LaFeAl4Ge2 (R-3m) / SevenNet-l3i5 (machine-learned potential) / K_0 85 GPa
Ga2In2As3Sb (Fmm2) / DFT-PBEsol / K_0 57 GPa
RhCuAs (F-43m) / DFT-PBEsol / K_0 164 GPa
Ta3WMo2 (P4/mmm) / DFT-HSE06 / K_0 254 GPa
B2CTe (I-42d) / DFT-PBEsol / K_0 174 GPa
Ti2GaAl3 (Cmmm) / PET-OMat-S (machine-learned potential) / K_0 103 GPa
Mg2SnGeN4 (I-4) / DFT-HSE06 / K_0 151 GPa
Mg2Lu3In (P-3m1) / DFT-HSE06 / K_0 52 GPa
ZrPt2Zn (P4/mmm) / SevenNet-0 (machine-learned potential) / K_0 196 GPa
NbNiCuIn (F-43m) / PET-OMat-S (machine-learned potential) / K_0 148 GPa
BaCaZn2Si2 (P-3m1) / DFT-PBEsol / K_0 53 GPa
In2PSb (P3m1) / MACE-MPA-0 (machine-learned potential) / K_0 49 GPa
K4GaBr5 (I4) / PET-MAD-S 1.6 (machine-learned potential) / K_0 14 GPa
Pd2InAl (Fm-3m) / DFT-PBEsol / K_0 155 GPa
FeCoSi4 (I422) / PET-OMat-S (machine-learned potential) / K_0 169 GPa
Ag3Mg2BiO6 (C2/m) / DFT-PBEsol / K_0 109 GPa
Li2SnPbBr6 (Pm) / DFT-PBEsol / K_0 10 GPa
WNi3In2 (P4/mmm) / DFT-PBEsol / K_0 173 GPa
TiTaMo2 (F-43m) / DFT-PBEsol / K_0 218 GPa
LaTi2NiPd (I4mm) / DFT-PBEsol / K_0 107 GPa
GaPSiS (P3m1) / rev-vdW-DF2 / K_0 37 GPa
CsLiZnO2 (I-4m2) / DFT (LDA) / K_0 68 GPa
wurtzite zinc selenide / DFT-PBEsol / K_0 65 GPa [experiment: ZnSe (zincblende, F-43m): bulk modulus = 62 GPa (ultrasonic)]
Hg3Cd5S8 (R3m) / DFT-PBEsol / K_0 61 GPa
YGa2AlN4 (I-4) / DFT-PBEsol / K_0 164 GPa
In3BPSb3 (R3m) / PET-OMat-S (machine-learned potential) / K_0 48 GPa
GaBrI2 (C2/m) / PET-OMAD-S+D3(BJ) (machine-learned potential) / K_0 12 GPa
W2RuPt (Cmmm) / PET-OMAD-S (machine-learned potential) / K_0 308 GPa
Ir2CuPtAl4 (C222) / PET-OMAD-S (machine-learned potential) / K_0 187 GPa
CsSbTe2 (R-3m) / DFT-PBEsol / K_0 28 GPa
MgPbF6 (Fm-3m) / PET-MAD-S 1.6 (machine-learned potential) / K_0 79 GPa
Ga2Al3P2Sb3 (R3m) / DFT-PBEsol / K_0 63 GPa